{"formula": "Mo2SSeTe2", "sg": "R3m", "xc": "rev-vdW-DF2", "computed direct band gap [eV]": 0.954}